Computed values

At the r²SCAN level, the (201) surface of Ti2AgBe2 (P4/mbm) shows a surface energy of 2.28 J/m².
At the r²SCAN level, the (101) facet of tetragonal NaAu4Cd2 intermetallic (I4/mmm) shows a surface energy of 0.73 J/m².
At the r²SCAN level, the (116) facet of tetragonal Li3MnGa4 intermetallic (I4/mmm) (remark: perhaps lowered by a distortion) shows a surface energy of 0.75 J/m².
According to r²SCAN, the (201) facet of tetragonal hafnium zirconium silicide Hf3Zr2Si4 (P41212) has a surface energy of 2.11 J/m².
According to PBEsol, the (001) surface of CoNi7Si8 (P-1) (no spin) has a surface energy of 2.17 J/m².
At the r²SCAN+U level, the (10-10) surface of Mg2Mn3O8 (P63mc) shows a surface energy of 1.28 J/m².
At the r²SCAN level, the (111) facet of orthorhombic NaScP2S6 (Fdd2) (remark: may be polar) shows a surface energy of 0.34 J/m².
According to r²SCAN, the (211) facet of cubic zirconium nickel carbide Zr3Ni3C (Fd-3m) (spin-unpolarized) has a surface energy of 2.14 J/m².
At the r²SCAN level, the (110) facet of cubic zirconium cobalt nitride Zr4Co2N (Fd-3m) shows a surface energy of 2.11 J/m².
At the r²SCAN level, the (0001) facet of hexagonal zirconium telluride Zr2Te (P63/mmc) shows a surface energy of 1.09 J/m².
According to r²SCAN, the (001) facet of tetragonal barium niobium oxide Ba4Nb4O11 (P4/mmm) has a surface energy of 1.06 J/m².
According to r²SCAN+rVV10, the (100) facet of tetragonal barium gallium iodide BaGa2I6 (P42/m) has a surface energy of 0.19 J/m².
At the r²SCAN level, the (30-31) facet of hexagonal WCo7 intermetallic (P-6m2) shows a surface energy of 2.65 J/m².
According to r²SCAN+rVV10, the (001) facet of triclinic copper indium aluminum antimonide CuIn3Al8Sb12 (P1) has a surface energy of 0.70 J/m².
According to r²SCAN+rVV10, the (331) facet of luzonite Ga0.75Al0.25As (remark: may be polar) has a surface energy of 1.09 J/m².
At the r²SCAN level, the (112) facet of tetragonal CuAuSn intermetallic (I4/mmm) shows a surface energy of 0.76 J/m².
At the r²SCAN+U level, the (100) facet of monoclinic zinc manganese palladium oxide Zn2MnPd2O8 (C2/m) shows a surface energy of 0.45 J/m².
According to r²SCAN, the (101) facet of orthorhombic lutetium copper oxide Lu2Cu2O5 (Pna21) (remark: may be polar) has a surface energy of 1.28 J/m².
At the r²SCAN level, the (111) surface of TiCoNi2 (P4/mmm) shows a surface energy of 2.46 J/m².
According to r²SCAN, the (10-14) facet of rhombohedral Ba3SeO6 (R-3) has a surface energy of 0.70 J/m².
According to r²SCAN, the (001) facet of triclinic Ba8Sr7TcO2(O2)15 (P1) (remark: perhaps lowered by a distortion) has a surface energy of 0.60 J/m².
At the r²SCAN level, the (010) facet of orthorhombic scandium zirconium nitride ScZr4N5 (Immm) shows a surface energy of 1.57 J/m².
According to r²SCAN+rVV10, the (101) facet of orthorhombic nickel boride Ni3B (Pnma) (spin-unpolarized) has a surface energy of 2.83 J/m².
At the r²SCAN+rVV10 level, the (010) surface of Cd2InBi5 (Cm) (remark: perhaps lowered by a distortion) shows a surface energy of 0.42 J/m².
According to r²SCAN, the (100) surface of Fe7Rh (Im-3m) has a surface energy of 2.48 J/m².
According to r²SCAN+rVV10, the (10-10) surface of NbS (P-6m2) has a surface energy of 1.51 J/m².
At the r²SCAN level, the (100) facet of thiospinel CuCr2S4 shows a surface energy of 0.74 J/m².
According to r²SCAN, the (112) facet of tetragonal Ti2NbZn intermetallic (I4/mmm) has a surface energy of 2.00 J/m².
At the r²SCAN+rVV10 level, the (11-2) facet of monoclinic BaAu2Bi2 intermetallic (P21/m) shows a surface energy of 0.59 J/m².
According to r²SCAN, the (103) surface of Cr2Mn3Ga (P4/mmm) has a surface energy of 1.43 J/m².
At the r²SCAN level, the (01-11) facet of trigonal strontium hafnium zirconium oxide Sr24Hf5ZrO36 (P-3) shows a surface energy of 1.03 J/m².
At the r²SCAN level, the (0001) surface of HfZr2 (P6/mmm) shows a surface energy of 2.10 J/m².